Computed values

## trigonal Na2ThSb2 (space group P-3m1), +0.75% shear, axes [1-100] and [11-20]
r²SCAN+SOC results
remark: doubtful
electron band mass: 0.67 m₀

## monoclinic PbCdSn2TeSe3 (space group C2)
DFT (PBEsol) results
cell volume per atom: 27.1 Å³/atom

## CaScAl6 (space group P4/mmm), +3% biaxial strain in the (001) plane
OFR2 results
N(E) within ~0.2 eV of EF: 0.364 states/eV per atom

## tetragonal Rb2SBr4 (space group I4/mmm), +4.5% shear, axes [100] and [001]
rMS-RPBEl results
E(ε) − E(0): 0.718 meV/atom
τ: 0.114 GPa

## tetragonal CrNi5P (space group P4/mmm)
MACE-MPA-0 (machine-learned potential) results
bulk modulus K: 189 GPa

## cubic Ca2ScBiO6 (space group Fm-3m)
HSE06 hybrid DFT results
computed energy band gap: 4.18 eV

## rhombohedral LiFeHfTiO6 (space group R3)
TASK results
computed energy band gap: 2.54 eV

## orthorhombic CS2 (space group Cmce), at p = 1 GPa
DFT-LDA results
cell volume per atom: 20.0 Å³/atom

## monoclinic Ti7C2N5 (space group C2/m), at p = 12 GPa
DFT-LDA results
N(E) within ~0.4 eV of EF: 0.339 states/eV per atom

## triclinic C10H14O4Pt (space group P-1)
DD-RSH-CAM results
computed energy band gap: 5.42 eV

## rhombohedral Mn4Co8Sn3Si (space group R-3m), in the Mn4Co8Ge3Si lattice
r2SCAN meta-GGA results
N(E) within ~0.4 eV of EF: 0.298 states/eV per atom
spin polarisation of the electronic states near the Fermi level: 70.15 %
largest single-site spin moment (m_max): 3.265 Bohr magnetons

## tetragonal Pt2Pd8MgInGe2 (space group I4/mmm), under biaxial strain of +3.6% in the (001) plane
r2SCAN meta-GGA results
N(E) within ~0.4 eV of EF: 0.508 states/eV per atom
E(ε) − E(0): 18.70 meV/atom
average in-plane stress (tensile positive): 5.243 GPa

## monoclinic CoCr2Se4 (space group C2/m), under biaxial strain of +3% in the (001) plane
MACE-MPA-0 (machine-learned potential) results
cell volume per atom: 19.2 Å³/atom

## orthorhombic Sc4Sb3Se (space group Cmmm)
WC results
computed energy band gap: 0.00 eV

## monoclinic C8H6Se2 (space group P2_1/c)
r²SCAN+D4 results
computed min. direct gap: 2.587 eV

## tetragonal UCu4Al8 (space group I4/mmm)
DFT (PBEsol) results
ΔEf: -0.19 eV atom⁻¹

## hexagonal Ti6SiC2 (space group P-6)
MS-B86bl results
cell volume per atom: 13.0 Å³/atom

## Sc5Sb4Se (space group I4/m)
PET-OMAD-S (machine-learned potential) results
bulk modulus K: 70 GPa

## trigonal NbWZr2S8 (space group P3m1), at p = 1.5 GPa
rVV10 results
cell volume per atom: 20.4 Å³/atom

## orthorhombic Y8C2BiP3 (space group Amm2)
r²SCAN+SOC results
ΔEf: -0.93 eV atom⁻¹

## tetragonal MgCdCu2Te4 (space group I-4m2)
HSE06 hybrid DFT results
N(E) within ~0.2 eV of EF: 0.467 states/eV per atom

## trigonal Ac2SiI2 (space group P-3m1), under biaxial strain of +2% in the (0001) plane
MACE-MPA-0+D3(BJ) (machine-learned potential) results
E(ε) − E(0): 5.354 meV/atom
average in-plane stress (tensile positive): 1.118 GPa

## gamma′-Co4N, at p = 8 GPa
r2SCAN meta-GGA results
total magnetic moment per atom: 1.33 Bohr magnetons per atom

## Li2Lu2Pd2SiGe (space group R3m)
DFT (PBEsol) results
G_VRH: 47.96 GPa
VRH-averaged elastic modulus E: 125.1 GPa
elastic constant C11: 184.0 GPa
elastic constant C12: 74.37 GPa
elastic constant C13: 60.76 GPa

## tetragonal La2Pd4Sn3Si (space group P-4m2)
HSE06 hybrid DFT results
ΔEf: -0.96 eV atom⁻¹

## monoclinic C4H3OsO4P (space group Cc)
rVV10 results
remark: doubtful
hole effective mass mh* harmonically averaged over directions: 5.693 m₀

## Ga4Al3N3As4 (space group Imm2), +3% biaxial strain in the (010) plane
PET-OMat-S (machine-learned potential) results
cell volume per atom: 18.3 Å³/atom

## monoclinic SrAuO2 (space group C2/m)
WC results
electron band mass: 0.45 m₀

## α-Ga2O3, +1.5% shear, axes [0001] and [11-20]
PET-OMAD-S (machine-learned potential) results
E(ε) − E(0): 0.563 meV/atom
τ: 1.208 GPa

## orthorhombic Ru5Ir (space group Amm2)
PET-OMat-S (machine-learned potential) results
wavenumber of the lowest-lying optical phonon at the Brillouin zone centre (negative if imaginary): 108.8 cm⁻¹

## hexagonal WRh3 (space group P6_3/mmc)
r2SCAN meta-GGA results
a-axis length: 5.474 Å
c-axis length: 4.347 Å
density ρ: 14.50 g/cc
average nearest-neighbour interatomic distance: 2.686 Å
measured: a = 5.453, c = 4.35 Å (MgCd3 type, ordered by annealing at 1200 C, X-ray diffraction)

## orthorhombic CsCN (space group Pmmn)
WC results
remark: doubtful
hole effective mass mh* harmonically averaged over directions: 2.031 m₀